Within r2SCAN+rVV10, Au2InTe3 (space group Cc) is found to have a crystallographic density Dx of 7.81 g/cc, an energy relative to competing phases of 66 meV per atom, a cohesive energy of 3.08 eV/atom and a N(EF) of 0.39 per eV per atom.
Within DFT-r2SCAN, Pd₂Al₁₃ (space group I4/m, tetragonal) is found to have a crystallographic density Dx of 3.75 g/cc, an energy relative to competing phases of 133 meV per atom, a cohesive energy of 3.80 eV/atom and a N(EF) of 0.33 per eV per atom.
Within DFT-r2SCAN, BaZnAsF (space group P4/nmm, tetragonal) is found to have a crystallographic density Dx of 5.75 g/cc, an energy relative to competing phases of -25 meV per atom and a cohesive energy of 3.93 eV/atom.
CdI2-type HfTe₂ was studied in rev-vdW-DF2, where its crystallographic density Dx equals 8.04 g/cc, its energy relative to competing phases equals -92 meV per atom and its N(EF) equals 0.30 per eV per atom.
Within DFT-r2SCAN, BaFe2As2 (space group I4/mmm) is found to have a crystallographic density Dx of 6.15 g/cc, an energy relative to competing phases of -90 meV per atom, a cohesive energy of 4.11 eV/atom and a N(EF) of 0.09 per eV per atom.
Within DFT-r2SCAN, NaYMgMoO₆ (space group P2₁, monoclinic) is found to have a crystallographic density Dx of 4.79 g/cc, an energy relative to competing phases of 16 meV per atom and a cohesive energy of 5.77 eV/atom.
Within DFT-r2SCAN, NdRhCu (space group Pnma) is found to have a crystallographic density Dx of 9.05 g/cc, an energy relative to competing phases of 57 meV per atom and a N(EF) of 0.45 per eV per atom.
Sc₃S₄ (space group I4̄3d, cubic) was studied in DFT-r2SCAN, where its crystallographic density Dx equals 3.48 g/cc, its energy relative to competing phases equals 209 meV per atom, its cohesive energy equals 5.41 eV/atom and its N(EF) equals 0.70 per eV per atom.
Within r2SCAN+U, GeV₃O₉ (space group Cc, monoclinic) is found to have a crystallographic density Dx of 3.24 g/cc and an energy relative to competing phases of 56 meV per atom.
Mg₂Sn₂As₃P (space group C2, monoclinic) was studied in DFT-r2SCAN, where its crystallographic density Dx equals 4.17 g/cc, its energy relative to competing phases equals 2 meV per atom and its cohesive energy equals 3.16 eV/atom.
Within DFT-r2SCAN, La2Be2GeO7 (space group P-421m) is found to have a crystallographic density Dx of 5.45 g/cc, an energy relative to competing phases of -21 meV per atom and a cohesive energy of 6.37 eV/atom.
ReAl₁₂ (space group Im3̄, cubic) was studied in DFT-r2SCAN, where its crystallographic density Dx equals 4.04 g/cc, its energy relative to competing phases equals -23 meV per atom, its cohesive energy equals 4.03 eV/atom and its N(EF) equals 0.19 per eV per atom. As measured, it has a density of 3.97 g/cm³ (X-ray).
Within DFT-r2SCAN, CdGe₂O₅ (space group P1̄, triclinic) is found to have a crystallographic density Dx of 6.24 g/cc, an energy relative to competing phases of 7 meV per atom and a cohesive energy of 4.58 eV/atom.
BaCdGa₃ (space group I4̄m2, tetragonal) was studied in DFT-r2SCAN, where its crystallographic density Dx equals 6.43 g/cc, its energy relative to competing phases equals 17 meV per atom, its cohesive energy equals 2.77 eV/atom and its N(EF) equals 0.32 per eV per atom.
Ra₂BaO₃ (space group P3̄m1, trigonal) was studied in DFT-r2SCAN, where its crystallographic density Dx equals 7.75 g/cc, its energy relative to competing phases equals 4 meV per atom and its cohesive energy equals 4.85 eV/atom.
Within DFT-r2SCAN, HoNi3Be2 (space group P6/mmm) is found to have a crystallographic density Dx of 8.28 g/cc, an energy relative to competing phases of -24 meV per atom and a N(EF) of 0.42 per eV per atom.
Sc₂InC MAX phase was studied in DFT-r2SCAN, where its crystallographic density Dx equals 4.85 g/cc, its energy relative to competing phases equals 4 meV per atom, its cohesive energy equals 5.20 eV/atom and its N(EF) equals 0.26 per eV per atom.
Mg2Al2Te5 (space group P-3m1) was studied in r2SCAN+rVV10, where its crystallographic density Dx equals 4.58 g/cc, its energy relative to competing phases equals 32 meV per atom and its cohesive energy equals 3.36 eV/atom.
Within r2SCAN+rVV10, In2GeTe4 (space group I-4) is found to have a crystallographic density Dx of 5.33 g/cc, an energy relative to competing phases of 111 meV per atom and a cohesive energy of 2.98 eV/atom.
Within DFT-r2SCAN, Ca₁₁Cu₄In₉ (space group Cmmm, orthorhombic) is found to have a crystallographic density Dx of 4.69 g/cc, an energy relative to competing phases of 39 meV per atom, a cohesive energy of 2.94 eV/atom and a N(EF) of 0.44 per eV per atom.
Within DFT-r2SCAN, Ti3Co5 (space group Cmmm) is found to have a crystallographic density Dx of 7.23 g/cc, an energy relative to competing phases of 28 meV per atom, a cohesive energy of 4.99 eV/atom and a N(EF) of 0.45 per eV per atom.
CaEuTbNbO₆ (space group P1̄, triclinic) was studied in DFT-r2SCAN, where its crystallographic density Dx equals 6.61 g/cc and its energy relative to competing phases equals 8 meV per atom.
Cu₂HfIn (space group Fm3̄m, cubic) was studied in DFT-r2SCAN, where its crystallographic density Dx equals 10.94 g/cc, its energy relative to competing phases equals -10 meV per atom, its cohesive energy equals 4.37 eV/atom and its N(EF) equals 0.30 per eV per atom.
Y4GeS3 (space group I4/mmm) was studied in DFT-r2SCAN, where its crystallographic density Dx equals 4.88 g/cc, its energy relative to competing phases equals -8 meV per atom, its cohesive energy equals 5.69 eV/atom and its N(EF) equals 0.31 per eV per atom.
Within DFT-PBEsol, Pr5Os2Ag (space group I4/mcm) is found to have a crystallographic density Dx of 9.32 g/cc, an energy relative to competing phases of 5 meV per atom and a N(EF) of 0.88 per eV per atom.
CuMnInSe₃ (space group Cm, monoclinic) was studied in r2SCAN+rVV10, where its crystallographic density Dx equals 5.35 g/cc, its energy relative to competing phases equals 24 meV per atom and its cohesive energy equals 3.70 eV/atom.
MnHfCl6 (space group P-31c) was studied in r2SCAN+U+rVV10, where its crystallographic density Dx equals 3.64 g/cc and its energy relative to competing phases equals -16 meV per atom.
NiTeO₄ (space group P2₁/c, monoclinic) was studied in r2SCAN+U, where its crystallographic density Dx equals 6.29 g/cc and its energy relative to competing phases equals -55 meV per atom.
BiCuPdS3 (space group P212121) was studied in DFT-r2SCAN, where its crystallographic density Dx equals 6.45 g/cc, its energy relative to competing phases equals -40 meV per atom and its cohesive energy equals 3.63 eV/atom.
MgHfN₂ (space group I4₁/amd, tetragonal) was studied in rev-vdW-DF2, where its crystallographic density Dx equals 8.56 g/cc and its energy relative to competing phases equals -124 meV per atom.
Mg2Ga2Se4S (space group P-3m1) was studied in vdW-DF3-opt2, where its crystallographic density Dx equals 4.34 g/cc and its energy relative to competing phases equals 23 meV per atom.
Mg5SeS4 (space group R-3m) was studied in r2SCAN+rVV10, where its crystallographic density Dx equals 3.03 g/cc, its energy relative to competing phases equals 8 meV per atom and its cohesive energy equals 4.05 eV/atom.